Q: What does PBEsol give for the point defect Hf_i in anatase TiO2 (in the most stable geometry along its diffusion pathway) (remark: not checked against measurements)?
A: The relaxation volume ΔV_rel of the +4 charge state, Fermi energy at the valence band edge is 25.4 Å^3 and the relaxation volume at charge +4, Fermi level at the bottom of the conduction band is 20.5 Å^3.

Q: What does r²SCAN give for Bi on Si's site next to interstitial Si in diamond cubic Si (space group Fd-3m) (in its lowest form at each charge)?
A: The defect relaxation volume for q = 0 is 27.2 Å^3, the min. slope of formation energy vs. (001) biaxial tensile strain across orientational variants of the defect, charge 0 is -321 meV/%, the biaxial strain coefficient of the defect formation energy ((001) plane, tensile positive), highest value over all orientations, charge state 0 is 16 meV/%, the strain derivative of the defect formation energy for uniaxial stress along [110] (tensile strain positive), charge state 0, minimum over defect orientations is -192 meV/% and the strain derivative of the defect formation energy for uniaxial stress along [110] (tensile strain positive), charge state 0, maximum over defect orientations is 9 meV/%.

Task: estimate the r²SCAN result for the point defect Ga_i in rhombohedral perovskite LaAlO3 (in the most stable geometry along its diffusion pathway) (remark: rough, as the host's stress is far from linear; a rival form or path lies close; not checked against measurements).
Answer: relaxation volume ΔV_rel of the +3 charge state, Fermi energy at the valence band edge 20.9 Å^3 and relaxation volume at charge +3, Fermi level at the bottom of the conduction band 18.0 Å^3

Task: estimate the r²SCAN result for La on Ca's site next to Na on Ca's site in CaF2 (space group Fm-3m) (in its lowest form at each charge) (remark: not checked against measurements).
Answer: relaxation volume ΔV_rel of the +1 charge state, Fermi energy at the valence band edge 12.1 Å^3 and relaxation volume at charge +1, Fermi level at the bottom of the conduction band 22.8 Å^3

Q: What does HSE06 give for Bi_Ge–In_Ge in diamond-cubic Ge (ground-state configuration in each charge state)?
A: The defect relaxation volume for q = 0 is 26.4 Å^3, the biaxial strain coefficient of the formation energy, (001) plane, tensile strain positive, charge state q = 0 is -156 meV/%, the strain derivative of the defect formation energy for uniaxial stress along [110] (tensile strain positive), charge state 0, minimum over defect orientations is -80 meV/% and the strain derivative of the defect formation energy for uniaxial stress along [110] (tensile strain positive), charge state 0, maximum over defect orientations is -72 meV/%.

Task: estimate the r²SCAN result for Sc on Hf's site next to interstitial H in HfZrO4 (space group Pc) (an ordered alloy, in its lowest form at each charge) (remark: not checked against measurements).
Answer: relaxation volume ΔV_rel of the -2 charge state, Fermi energy at the valence band edge 4.4 Å^3, relaxation volume at charge -2, Fermi level at the bottom of the conduction band 0.2 Å^3, dE_f/dε_∥ ((001) biaxial strain, tension positive, charge state -2, E_F = E_VBM) -14 meV/% and dE^f/dε under [100] uniaxial tension, charge state -2, E_F = E_V 63 meV/%

Task: estimate the r²SCAN result for Be_In–O_P in cubic InP (space group F-43m) (ground-state configuration in each charge state).
Answer: relaxation volume ΔV_rel of the +2 charge state, Fermi energy at the valence band edge 15.6 Å^3, relaxation volume at charge +2, Fermi level at the bottom of the conduction band 42.9 Å^3, minimum dE_f/dε over defect orientations for biaxial tensile strain in the (001) plane, q = +2, E_F at the VBM -87 meV/%, upper bound over defect orientations of the formation energy change per unit tensile biaxial strain in the (001) plane, charge +2, Fermi level at VBM -6 meV/%, minimum ∂E_form/∂ε over orientations, uniaxial tension along [110] with lateral relaxation, charge state +2, Fermi level at E_v -56 meV/% and upper limit over orientations of the formation energy vs. tensile strain slope, uniaxial stress along [110], charge +2, Fermi energy at the valence band edge 11 meV/%

Q: What does r²SCAN give for Cl migration by the interstitial mechanism in Ti5Si3 (space group P63/mcm) (at the highest saddle for diffusion along [001], Cl next to 3 Ti) (remark: rough, from a coarse k-mesh)?
A: The relaxation volume is 18.1 Å^3.

Q: What does DD-r²SCAN give for Zr_Sc–Zr_Sc in cubic Sc2O3 (space group Ia-3) (ground-state configuration in each charge state) (remark: the pair may not be bound; not checked against measurements)?
A: The relaxation volume ΔV_rel of the +2 charge state, Fermi energy at the valence band edge is 4.2 Å^3, the relaxation volume at charge +2, Fermi level at the bottom of the conduction band is 6.9 Å^3, the minimum dE_f/dε over defect orientations for biaxial tensile strain in the (001) plane, q = +2, E_F at the VBM is -59 meV/%, the upper bound over defect orientations of the formation energy change per unit tensile biaxial strain in the (001) plane, charge +2, Fermi level at VBM is -53 meV/%, the minimum ∂E_form/∂ε over orientations, uniaxial tension along [110] with lateral relaxation, charge state +2, Fermi level at E_v is -25 meV/% and the upper limit over orientations of the formation energy vs. tensile strain slope, uniaxial stress along [110], charge +2, Fermi energy at the valence band edge is -19 meV/%.

Task: estimate the HSE06 result for N_P–Vac_Ga in zinc blende GaP (space group F-43m) (ground-state configuration in each charge state) (remark: not checked against measurements).
Answer: relaxation volume ΔV_rel of the -1 charge state, Fermi energy at the valence band edge -22.3 Å^3, relaxation volume at charge -1, Fermi level at the bottom of the conduction band -19.1 Å^3, dE_f/dε_∥ ((001) biaxial strain, tension positive, charge state -1, E_F = E_VBM) 139 meV/%, minimum ∂E_form/∂ε over orientations, uniaxial tension along [110] with lateral relaxation, charge state -1, Fermi level at E_v 19 meV/% and upper limit over orientations of the formation energy vs. tensile strain slope, uniaxial stress along [110], charge -1, Fermi energy at the valence band edge 117 meV/%

Task: estimate the r²SCAN result for F_Te–Vac_Cd in cubic CdTe (ground-state configuration in each charge state) (remark: not checked against measurements).
Answer: relaxation volume ΔV_rel of the -1 charge state, Fermi energy at the valence band edge -30.7 Å^3, relaxation volume at charge -1, Fermi level at the bottom of the conduction band -43.4 Å^3, minimum dE_f/dε over defect orientations for biaxial tensile strain in the (001) plane, q = -1, E_F at the VBM 36 meV/%, upper bound over defect orientations of the formation energy change per unit tensile biaxial strain in the (001) plane, charge -1, Fermi level at VBM 79 meV/%, minimum ∂E_form/∂ε over orientations, uniaxial tension along [110] with lateral relaxation, charge state -1, Fermi level at E_v 18 meV/% and upper limit over orientations of the formation energy vs. tensile strain slope, uniaxial stress along [110], charge -1, Fermi energy at the valence band edge 61 meV/%

Task: estimate the r²SCAN result for Sc_Al–Vac_N in wurtzite AlN (ground-state configuration in each charge state) (remark: not checked against measurements).
Answer: relaxation volume ΔV_rel of the +1 charge state, Fermi energy at the valence band edge 4.6 Å^3, relaxation volume at charge +1, Fermi level at the bottom of the conduction band 11.4 Å^3, dE_f/dε_∥ ((001) biaxial strain, tension positive, charge state +1, E_F = E_VBM) -49 meV/%, minimum ∂E_form/∂ε over orientations, uniaxial tension along [100] with lateral relaxation, charge state +1, Fermi level at E_v -28 meV/% and upper limit over orientations of the formation energy vs. tensile strain slope, uniaxial stress along [100], charge +1, Fermi energy at the valence band edge 4 meV/%

Task: estimate the r²SCAN result for Ga_As–H_i in cubic GaAs (ground-state configuration in each charge state) (remark: the spin is unsure).
Answer: relaxation volume ΔV_rel of the +1 charge state, Fermi energy at the valence band edge 13.1 Å^3, relaxation volume at charge +1, Fermi level at the bottom of the conduction band 30.9 Å^3, minimum dE_f/dε over defect orientations for biaxial tensile strain in the (001) plane, q = +1, E_F at the VBM -68 meV/%, upper bound over defect orientations of the formation energy change per unit tensile biaxial strain in the (001) plane, charge +1, Fermi level at VBM -68 meV/%, minimum ∂E_form/∂ε over orientations, uniaxial tension along [110] with lateral relaxation, charge state +1, Fermi level at E_v -77 meV/% and upper limit over orientations of the formation energy vs. tensile strain slope, uniaxial stress along [110], charge +1, Fermi energy at the valence band edge 10 meV/%

Task: estimate the r²SCAN result for S on O's site next to Zr on Si's site in α-quartz SiO2 (space group P3221) (in its lowest form at each charge) (remark: not checked against measurements).
Answer: relaxation volume ΔV_rel of the +1 charge state, Fermi energy at the valence band edge 26.2 Å^3 and relaxation volume at charge +1, Fermi level at the bottom of the conduction band 41.1 Å^3

Q: What does DD-r²SCAN give for F_O–Hf_Y in cubic Y2O3 (ground-state configuration in each charge state) (remark: not checked against measurements)?
A: The defect relaxation volume for q = 0 is -2.7 Å^3, the min. slope of formation energy vs. (001) biaxial tensile strain across orientational variants of the defect, charge 0 is 3 meV/%, the biaxial strain coefficient of the defect formation energy ((001) plane, tensile positive), highest value over all orientations, charge state 0 is 40 meV/%, the strain derivative of the defect formation energy for uniaxial stress along [110] (tensile strain positive), charge state 0, minimum over defect orientations is -2 meV/% and the strain derivative of the defect formation energy for uniaxial stress along [110] (tensile strain positive), charge state 0, maximum over defect orientations is 34 meV/%.

Task: estimate the PBEsol result for the point defect Si_i in zinc blende ZnS (in the most stable geometry along its diffusion pathway) (remark: a rival form or path lies close; not checked against measurements).
Answer: defect relaxation volume for q = 0 26.3 Å^3

Q: What does r²SCAN give for S at a vacancy trap on the W sublattice of WN (space group Pm-3m) (S environment: 3 W + 3 N, off-lattice host N) (remark: rough, from a coarse k-mesh)?
A: The relaxation volume is 7.0 Å^3.

Q: What does r²SCAN give for F trapped at a vacancy in Nb (space group Im-3m) (F next to 5 Nb) (remark: rough, from a coarse k-mesh)?
A: The relaxation volume is -3.4 Å^3.

Q: What does r²SCAN give for F_N–Sc_Ga in wurtzite GaN (space group P6_3mc) (ground-state configuration in each charge state) (remark: not checked against measurements)?
A: The defect relaxation volume for q = 0 is 9.6 Å^3, the biaxial strain coefficient of the formation energy, (001) plane, tensile strain positive, charge state q = 0 is -117 meV/%, the strain derivative of the defect formation energy for uniaxial stress along [100] (tensile strain positive), charge state 0, minimum over defect orientations is -54 meV/% and the strain derivative of the defect formation energy for uniaxial stress along [100] (tensile strain positive), charge state 0, maximum over defect orientations is -32 meV/%.

Q: What does HSE06 give for Zr on Al's site next to Zr on Al's site in alpha-Al2O3 (space group R-3c) (in its lowest form at each charge) (remark: the spin is unsure; not checked against measurements)?
A: The defect relaxation volume for q = 0 is 23.0 Å^3, the biaxial strain coefficient of the formation energy, (001) plane, tensile strain positive, charge state q = 0 is -714 meV/% and the strain coefficient of the formation energy for uniaxial stress along [100], tension positive, charge state q = 0 is -250 meV/%.

Task: estimate the DD-r²SCAN result for Al_Ge–Y_Ge in alpha-quartz GeO2 (ground-state configuration in each charge state) (remark: the pair may not be bound; not checked against measurements).
Answer: relaxation volume ΔV_rel of the -2 charge state, Fermi energy at the valence band edge 18.3 Å^3, relaxation volume at charge -2, Fermi level at the bottom of the conduction band 3.1 Å^3, dE_f/dε_∥ ((001) biaxial strain, tension positive, charge state -2, E_F = E_VBM) -75 meV/%, minimum ∂E_form/∂ε over orientations, uniaxial tension along [100] with lateral relaxation, charge state -2, Fermi level at E_v -46 meV/% and upper limit over orientations of the formation energy vs. tensile strain slope, uniaxial stress along [100], charge -2, Fermi energy at the valence band edge 8 meV/%

Q: What does HSEsol give for Mg_Si–F_i in 4H-SiC (space group P6_3mc) (ground-state configuration in each charge state) (remark: the spin is unsure; not checked against measurements)?
A: The relaxation volume ΔV_rel of the +1 charge state, Fermi energy at the valence band edge is 14.7 Å^3, the relaxation volume at charge +1, Fermi level at the bottom of the conduction band is 15.1 Å^3, the dE_f/dε_∥ ((001) biaxial strain, tension positive, charge state +1, E_F = E_VBM) is -324 meV/%, the minimum ∂E_form/∂ε over orientations, uniaxial tension along [100] with lateral relaxation, charge state +1, Fermi level at E_v is -131 meV/% and the upper limit over orientations of the formation energy vs. tensile strain slope, uniaxial stress along [100], charge +1, Fermi energy at the valence band edge is -125 meV/%.

Q: What does HSEsol give for Ga_Mg–Li_Mg in B1 MgO (ground-state configuration in each charge state) (remark: not checked against measurements)?
A: The relaxation volume ΔV_rel of the +1 charge state, Fermi energy at the valence band edge is -0.9 Å^3 and the relaxation volume at charge +1, Fermi level at the bottom of the conduction band is 9.2 Å^3.

Task: estimate the r²SCAN result for interstitial chlorine diffusion in NbAl3 (space group I4/mmm) (highest saddle point for 3D diffusion, Cl coordinated by 3 Al and 2 Nb, host Al displaced from lattice sites) (remark: rough, from a coarse k-mesh).
Answer: relaxation volume 29.7 Å^3

Q: What does r²SCAN give for gold diffusion via vacancies in Au (space group Fm-3m) (diffusion of a constituent element)?
A: The relaxation volume in the lowest-energy state is -6.8 Å^3 and the saddle-point relaxation volume is -3.6 Å^3.

Q: What does DD-r²SCAN give for C on O's site next to Sc on Hf's site in monoclinic HfO2 (space group P21/c) (in its lowest form at each charge) (remark: not checked against measurements)?
A: The relaxation volume ΔV_rel of the +3 charge state, Fermi energy at the valence band edge is 2.6 Å^3, the relaxation volume at charge +3, Fermi level at the bottom of the conduction band is 6.4 Å^3, the dE_f/dε_∥ ((001) biaxial strain, tension positive, charge state +3, E_F = E_VBM) is -80 meV/% and the dE^f/dε under [100] uniaxial tension, charge state +3, E_F = E_V is 37 meV/%.

Q: What does PBEsol give for Mo_W–Vac_W in bcc W (in the most stable geometry along its diffusion pathway) (remark: a rival form or path lies close; this method missed its lab check)?
A: The relaxation volume is -5.8 Å^3.

Task: estimate the r²SCAN result for Zn_Be–Vac_Be in bromellite (BeO) (in the most stable geometry along its diffusion pathway) (remark: a rival form or path lies close; not checked against measurements).
Answer: relaxation volume ΔV_rel of the -2 charge state, Fermi energy at the valence band edge 13.6 Å^3 and relaxation volume at charge -2, Fermi level at the bottom of the conduction band -2.2 Å^3

Q: What does DD-r²SCAN give for F_O–Ti_Zr in monoclinic ZrO2 (ground-state configuration in each charge state) (remark: not checked against measurements)?
A: The defect relaxation volume for q = 0 is -3.5 Å^3.

Task: estimate the r²SCAN result for I migration by the interstitial mechanism in RhSi (space group Pnma) (at rest I takes a site of Si and pushes that atom out, at the highest saddle for diffusion along [010], I next to 5 Rh and 4 Si, host Rh/Si displaced off the lattice sites) (remark: rough, from a coarse k-mesh).
Answer: relaxation volume 34.1 Å^3

Task: estimate the DD-r²SCAN result for Li_Ga–Zn_Ga in β-Ga2O3 (space group C2/m) (ground-state configuration in each charge state) (remark: not checked against measurements).
Answer: defect relaxation volume for q = 0 7.9 Å^3

Task: estimate the r²SCAN result for Zn_Ga–Vac_As in CuAu-I ordered In0.5Ga0.5As (ordered alloy, lowest-energy configuration for each charge state) (remark: not checked against measurements).
Answer: relaxation volume ΔV_rel of the +2 charge state, Fermi energy at the valence band edge 22.8 Å^3, relaxation volume at charge +2, Fermi level at the bottom of the conduction band 53.5 Å^3, dE_f/dε_∥ ((001) biaxial strain, tension positive, charge state +2, E_F = E_VBM) -167 meV/%, minimum strain derivative of the defect formation energy over orientations, uniaxial tension along [100] of the tetragonal cell, charge state +2, Fermi level at the VBM -111 meV/% and max ∂E_form/∂ε for uniaxial stress along tetragonal [100], tension positive, maximum taken over orientations, charge state q = +2, ε_F = VBM -53 meV/%